DFT results

DFT (PBEsol) run on Si2GeP3, sheet finished: CBM depth below vacuum = 4.11 eV
r2SCAN meta-GGA run on low quartz (SiO2), (0001) surface, 12.7 Å thick film finished: CBM depth below vacuum = 4.22 eV; vs expt.: SiO2 (amorphous): electron affinity 0.9 eV (298 K)
DFT (PBEsol) run on hexagonal Na3Bi (P63/mmc), (0001) surface, 19.3 Å thick film finished: CBM depth below vacuum = 2.81 eV
SCAN run on Cd2P3I (C2/c), (001) surface, 3.7 Å thick film finished: CBM depth below vacuum = 3.47 eV